Computed values

* P6/mmm NbAu2(10-10) on Pnma GdAlO3(110): r2SCAN+rVV10 with HSE06 band edges (remark: this method failed a lab check: a barrier's change between two metals on one substrate; 4f levels left out) n-type Schottky barrier 2.38 eV, p-type Schottky barrier 4.46 eV
* Ag(111)–Cu2O(111) (cuprite type) interface: r2SCAN+rVV10 with HSE06 band edges n-type Schottky barrier 0.95 eV
* tetragonal Ta2Se(001) contact to hexagonal CaIn2P2(0001): r2SCAN+rVV10 with HSE06 band edges (remark: this method failed a lab check: a barrier's change between two metals on one substrate) n-type Schottky barrier 0.99 eV, p-type Schottky barrier 0.15 eV
* Pm-3m TiRu(111) on Cm AlGa3N4(010) [wurtzite (11-20)]: r2SCAN+rVV10 with HSE06 band edges (remark: this method failed a lab check: a barrier's change between two metals on one substrate) n-type Schottky barrier 1.40 eV, p-type Schottky barrier 2.33 eV